First-principles data

## a single Ru adatom on bare InP(110)
rev-vdW-DF2 results
remark: the same calculation in r2SCAN+rVV10 missed its lab check on metal adatoms; the adatom is metastable, as it's lower once it enters or rearranges the surface; it lies within the top layers, so is no ordinary adatom
E_ads (vs. isolated atom, negative = bound): -4.523 eV

## the gas-phase reaction BCl2(OtBu) → BCl(OtBu) + Cl
a collision-limit estimate on ωB97M-V//PBE0-D3(BJ) results
remark: not checked against measurements
log10 of an upper bound on the high-pressure rate constant in s⁻¹ at 200 °C: -37.8
log10 of an upper bound on the high-pressure rate constant in s⁻¹ at 300 °C: -28.2
log10 of an upper bound on the high-pressure rate constant in s⁻¹ at 400 °C: -21.4